Simulation summary

Calculations on C₅H₈N₁₂O₅ (P1̄, triclinic) with r2SCAN+rVV10 yield a 2p-projected electron count per C site in the occupied bands of 2.2, an occupied C 2p band centre relative to the VBM of -6.05 eV, a 1s-projected electron count per H site in the occupied bands of 0.5, an occupied H 1s band centre relative to the VBM of -7.39 eV, a 2p-projected electron count per O site in the occupied bands of 4.2 and an occupied O 2p band centre relative to the VBM of -4.01 eV.